Computed values

InBiO3 (space group #62) / r²SCAN+rVV10 / heat of formation: -1.60 eV/atom
Sr4N2IBr (space group R-3m) / DFT (r2SCAN) / heat of formation: -1.41 eV/atom
Cu6InO8 (space group Fm-3m) / DFT (r2SCAN) / heat of formation: -0.91 eV/atom
SbSeI (space group #62) / r²SCAN+rVV10 / heat of formation: -0.37 eV/atom; vs experiment: formation enthalpy = -22.3 kcal/mol, or -0.322 eV/atom (vapour pressure measurement)
K2ZrGe2O7 (space group C2/c) / DFT (r2SCAN) / heat of formation: -2.42 eV/atom
Co3W (space group #187) / DFT (r2SCAN) / heat of formation: 0.30 eV/atom
NaGaTe2 (space group R-3m) / r²SCAN+rVV10 / heat of formation: -0.54 eV/atom
ZnMn2C (space group #194) / DFT (r2SCAN) / heat of formation: -0.08 eV/atom